PBE run on trigonal Sn3Ge3Si2 (space group No. 156), at p = 3 GPa finished: volumetric strain = -5.303 %
PBE run on tetragonal VBiO4 (space group No. 115), at p = 20 GPa finished: volumetric strain = -17.30 %
PBEsol run on tetragonal Al12AgNiRh2 (space group No. 139), at p = 6 GPa finished: volumetric strain = -4.656 %
LDA run on Ca2BiTaO6 (space group I4/m), at 4 GPa finished: volumetric strain = -2.540 %
PBEsol run on alpha-Cs3Sb2Cl9 (space group P321), at 4 GPa finished: volumetric strain = -16.27 %
r²SCAN run on Zr2HfO6 (space group I4/mmm), at 6 GPa finished: volumetric strain = -2.143 %
PBE+D3(BJ) run on gamma-InSe, at p = 3 GPa finished: volumetric strain = -8.008 %
PBEsol run on rhombohedral HgCd4SSe4 (space group No. 160), at p = 2 GPa finished: volumetric strain = -3.400 %